{"formula": "BaPd5Sn3", "sg": "Cmcm", "case": "(001) slab", "xc": "the study of adsorption in HSE06 (starting from r²SCAN's structures)", "HSE06 ΔE_ads(H) [eV]": -0.468, "ΔE_ads(CO) at the HSE06 level [eV]": -1.27, "atomic hydrogen adsorption energy minus CO adsorption energy with the HSE06 hybrid functional [eV]": 0.80}
{"formula": "GaOTi2", "sg": "P6_3/mmc", "case": "(21-30) slab", "xc": "r²SCAN", "surface formation energy [J m-2]": 1.63}